DFT results

According to r²SCAN molecular dynamics, the aluminum recoil atom in AlSb (space group F4̄3m) (bonded to 4 Sb, 144-atom cell at 0 K, kicked along [-1 -0.72 0.65], 11° from pointing at a bonded neighbour, on a line that passes 0.5 Å from the Sb atom 2.6 Å ahead) (remark: not checked against measurements; run without spin, though a magnetic state lies lower) has an E_stored (relaxed defects, E_PKA = 18.8 eV) of 4.35 eV.

According to HSE06 on r²SCAN geometries, a recoiling O atom in InGaZnO4 (layered, Ga/Zn-ordered structure, axes b < a < c, bonded to 1 Ga and 3 In, 182-atom cell at 0 K, kicked about 3° off [010], 43° from pointing at a bonded neighbour, on a line that passes 0.2 Å from the O atom 3.3 Å ahead, one trajectory after a recoil of 15.7 eV) (remark: not checked against measurements; may depend on the k-points and the cell's size) has a stored energy E_stored of the displacement damage after structural relaxation of 6.28 eV.

According to r²SCAN molecular dynamics, the boron recoil atom in BN (hexagonal BN structure, bonded to 3 N, 192-atom cell at 0 K, at r2SCAN+rVV10's lattice, kicked along [-0.54 -0.46 1 0.4], 43° from pointing at a bonded neighbour, on a line that passes 0.8 Å from the B atom 5.0 Å ahead) (remark: not checked against measurements) has an E_stored (relaxed defects, E_PKA = 35.7 eV) of 15.40 eV.

At the r²SCAN molecular dynamics level, a recoiling As atom in InGaAs2 (CuAu-ordered zinc blende structure, bonded to 2 Ga and 2 In, 144-atom cell at 0 K, kicked along [-1 0.89 0.53], 12° from pointing at a bonded neighbour, on a line that passes 0.5 Å from the Ga atom 2.4 Å ahead) (remark: not checked against measurements) shows an E_stored (relaxed defects, E_PKA = 10.9 eV) of 4.66 eV and an E_stored (relaxed defects, E_PKA = 11.9 eV) of 4.65 eV.